crystal; space group; case; functional; result
HfMn₂Ta; No. 123; -; PBEsol+DMFT; "largest long-lived d-shell local moment in the paramagnetic state 0.273 μB; largest instantaneous d-shell moment m_inst 1.830 μB; m*/m_band 1.338"
MnIr2Al4; -; (0001) film, about 13 Å thick (on the ordered crystal's own axes), with Sn for the outermost Al; PBEsol+DMFT; "largest long-lived d-shell local moment in the paramagnetic state 2.985 μB; largest instantaneous d-shell moment m_inst 3.241 μB"